Relaxed structures from a DFT study of the reaction CH3* → CH2* + H* (decomposition of an adsorbed fragment; the group's H moves to a surface C atom that is bonded to its site) at two bonded surface atoms (C-CH3 and bare C) on otherwise H-covered diamond(110)

They can include metastable forms, forms that only their symmetry keeps from distorting, and reference structures, such as a clean host or a free molecule. Many lattices were held, and may come from another functional. Learned potentials proposed many of the starting structures, and made any amorphous part.

A slab (97 C and 49 H atoms, net moment 1 μB), relaxed in r2SCAN+rVV10 with the first 48 atoms held:
146
Lattice="10.0618 0 0 0 10.6722 0 0 0 20" pbc="T T F"
H 0 0.266 6
H 2.515 0.266 6
H 5.031 0.266 6
H 7.546 0.266 6
H 1.258 2.402 6
H 3.773 2.402 6
H 6.289 2.402 6
H 8.804 2.402 6
H 0 3.823 6
H 2.515 3.823 6
H 5.031 3.823 6
H 7.546 3.823 6
H 1.258 5.96 6
H 3.773 5.96 6
H 6.289 5.96 6
H 8.804 5.96 6
H 0 7.381 6
H 2.515 7.381 6
H 5.031 7.381 6
H 7.546 7.381 6
H 1.258 9.517 6
H 3.773 9.517 6
H 6.289 9.517 6
H 8.804 9.517 6
C 0 0.889 6.882
C 2.515 0.889 6.882
C 5.031 0.889 6.882
C 7.546 0.889 6.882
C 1.258 1.779 6.882
C 3.773 1.779 6.882
C 6.289 1.779 6.882
C 8.804 1.779 6.882
C 0 4.447 6.882
C 2.515 4.447 6.882
C 5.031 4.447 6.882
C 7.546 4.447 6.882
C 1.258 5.336 6.882
C 3.773 5.336 6.882
C 6.289 5.336 6.882
C 8.804 5.336 6.882
C 0 8.004 6.882
C 2.515 8.004 6.882
C 5.031 8.004 6.882
C 7.546 8.004 6.882
C 1.258 8.893 6.882
C 3.773 8.893 6.882
C 6.289 8.893 6.882
C 8.804 8.893 6.882
C 1.257 2.67 8.124
C 3.774 2.672 8.115
C 6.289 2.669 8.126
C 8.804 2.67 8.124
C 0 3.557 8.125
C 2.515 3.557 8.125
C 5.032 3.555 8.148
C 7.546 3.558 8.124
C 1.258 6.227 8.125
C 3.775 6.224 8.127
C 6.285 6.224 8.128
C 8.804 6.227 8.126
C 0 7.114 8.126
C 2.516 7.114 8.126
C 5.031 7.114 8.127
C 7.545 7.113 8.127
C 1.257 9.785 8.123
C 3.773 9.785 8.123
C 6.289 9.785 8.124
C 8.805 9.784 8.123
C 0 10.671 8.123
C 2.514 10.67 8.121
C 5.031 10.67 8.121
C 7.548 10.669 8.123
C 0 0.891 9.383
C 2.514 0.89 9.377
C 5.032 0.889 9.375
C 7.549 0.889 9.382
C 1.257 1.774 9.382
C 3.773 1.766 9.373
C 6.291 1.771 9.375
C 8.806 1.774 9.383
C 0 4.45 9.387
C 7.545 4.448 9.387
C 2.514 4.451 9.386
C 5.032 4.456 9.442
C 1.257 5.334 9.389
C 3.772 5.334 9.4
C 6.289 5.334 9.4
C 8.803 5.334 9.388
C 0.001 8.01 9.387
C 2.513 8.015 9.383
C 5.03 8.012 9.386
C 7.547 8.012 9.386
C 1.258 8.897 9.386
C 3.773 8.896 9.384
C 6.287 8.896 9.387
C 8.805 8.892 9.384
C 3.767 2.701 10.523
C 1.255 2.675 10.615
C 6.303 2.652 10.612
C 8.807 2.683 10.612
C 0.002 3.537 10.615
C 2.521 3.512 10.624
C 7.548 3.531 10.609
C 1.259 6.248 10.617
C 8.803 6.247 10.618
C 3.763 6.263 10.611
C 6.292 6.257 10.618
C 0 7.099 10.618
C 2.51 7.112 10.61
C 5.029 7.106 10.617
C 7.548 7.107 10.616
C 1.261 9.811 10.62
C 3.773 9.81 10.614
C 6.286 9.81 10.621
C 8.806 9.801 10.615
C -0.001 10.657 10.616
C 2.519 10.666 10.613
C 5.027 10.666 10.613
C 7.549 10.654 10.616
C 5.025 3.478 10.734
H 2.547 0.62 11.515
H 4.998 0.62 11.515
H 7.559 0.578 11.533
H 10.056 0.584 11.532
H 6.358 2.024 11.505
H 1.246 2.075 11.529
H 8.805 2.087 11.531
H 0.002 4.132 11.535
H 2.53 4.11 11.539
H 7.559 4.13 11.523
H 1.267 5.652 11.537
H 3.741 5.681 11.524
H 6.297 5.669 11.532
H 8.8 5.651 11.537
H 0.001 7.697 11.535
H 2.509 7.709 11.528
H 5.028 7.704 11.534
H 7.551 7.705 11.533
H 1.263 9.214 11.537
H 3.773 9.215 11.534
H 6.282 9.213 11.538
H 8.807 9.204 11.532
C 5.016 3.874 12.248
H 5.969 4.256 12.614
H 4.242 4.556 12.587
H 4.837 2.929 12.774

A slab (97 C and 49 H atoms, net moment 1 μB), relaxed in r2SCAN+rVV10 with the first 48 atoms held:
146
Lattice="10.0618 0 0 0 10.6722 0 0 0 20" pbc="T T F"
H 0 0.266 6
H 2.515 0.266 6
H 5.031 0.266 6
H 7.546 0.266 6
H 1.258 2.402 6
H 3.773 2.402 6
H 6.289 2.402 6
H 8.804 2.402 6
H 0 3.823 6
H 2.515 3.823 6
H 5.031 3.823 6
H 7.546 3.823 6
H 1.258 5.96 6
H 3.773 5.96 6
H 6.289 5.96 6
H 8.804 5.96 6
H 0 7.381 6
H 2.515 7.381 6
H 5.031 7.381 6
H 7.546 7.381 6
H 1.258 9.517 6
H 3.773 9.517 6
H 6.289 9.517 6
H 8.804 9.517 6
C 0 0.889 6.882
C 2.515 0.889 6.882
C 5.031 0.889 6.882
C 7.546 0.889 6.882
C 1.258 1.779 6.882
C 3.773 1.779 6.882
C 6.289 1.779 6.882
C 8.804 1.779 6.882
C 0 4.447 6.882
C 2.515 4.447 6.882
C 5.031 4.447 6.882
C 7.546 4.447 6.882
C 1.258 5.336 6.882
C 3.773 5.336 6.882
C 6.289 5.336 6.882
C 8.804 5.336 6.882
C 0 8.004 6.882
C 2.515 8.004 6.882
C 5.031 8.004 6.882
C 7.546 8.004 6.882
C 1.258 8.893 6.882
C 3.773 8.893 6.882
C 6.289 8.893 6.882
C 8.804 8.893 6.882
C 1.258 2.67 8.124
C 3.774 2.67 8.126
C 6.289 2.67 8.126
C 8.804 2.67 8.124
C 0 3.557 8.124
C 2.516 3.557 8.124
C 5.031 3.555 8.143
C 7.546 3.557 8.124
C 1.258 6.227 8.125
C 3.775 6.225 8.126
C 6.286 6.225 8.126
C 8.804 6.227 8.125
C 0 7.113 8.125
C 2.516 7.113 8.125
C 5.031 7.114 8.125
C 7.546 7.113 8.125
C 1.257 9.785 8.123
C 3.773 9.785 8.124
C 6.289 9.785 8.124
C 8.805 9.785 8.123
C 0 10.671 8.123
C 2.515 10.671 8.123
C 5.031 10.671 8.123
C 7.547 10.671 8.124
C 0 0.891 9.383
C 2.514 0.891 9.383
C 5.031 0.892 9.383
C 7.548 0.891 9.384
C 1.257 1.775 9.383
C 3.773 1.774 9.38
C 6.29 1.774 9.38
C 8.806 1.775 9.384
C 2.516 4.449 9.385
C 7.546 4.449 9.385
C 0 4.45 9.386
C 5.031 4.455 9.423
C 1.259 5.334 9.387
C 3.774 5.334 9.395
C 6.288 5.334 9.395
C 8.804 5.334 9.386
C 0 8.008 9.384
C 2.514 8.011 9.383
C 5.031 8.011 9.384
C 7.548 8.01 9.383
C 1.257 8.892 9.383
C 3.773 8.893 9.384
C 6.289 8.893 9.384
C 8.805 8.892 9.383
C 1.256 2.685 10.613
C 3.761 2.666 10.615
C 6.303 2.666 10.615
C 8.807 2.684 10.613
C 0 3.539 10.615
C 2.513 3.535 10.61
C 7.551 3.535 10.61
C 1.259 6.247 10.616
C 8.804 6.247 10.616
C 3.769 6.257 10.611
C 6.293 6.257 10.612
C 0 7.098 10.616
C 2.513 7.105 10.614
C 5.031 7.104 10.613
C 7.549 7.105 10.614
C 1.257 9.801 10.614
C 3.773 9.803 10.615
C 6.289 9.803 10.616
C 8.805 9.801 10.614
C 0 10.654 10.614
C 2.514 10.654 10.615
C 5.031 10.656 10.615
C 7.548 10.653 10.616
C 5.032 3.519 10.71
H 0 0.58 11.532
H 2.511 0.577 11.532
H 5.031 0.584 11.532
H 7.552 0.575 11.535
H 3.728 2.05 11.517
H 6.335 2.048 11.516
H 1.257 2.088 11.531
H 8.805 2.088 11.532
H 0.001 4.135 11.533
H 2.501 4.137 11.522
H 7.563 4.137 11.523
H 1.261 5.651 11.535
H 3.778 5.666 11.528
H 6.284 5.665 11.529
H 8.802 5.651 11.535
H 0 7.696 11.533
H 2.512 7.702 11.531
H 5.031 7.697 11.534
H 7.55 7.702 11.531
H 1.257 9.204 11.532
H 3.774 9.205 11.533
H 6.287 9.205 11.533
H 8.806 9.203 11.531
C 5.033 4.057 12.117
H 4.115 4.087 12.694
H 5.947 4.054 12.701
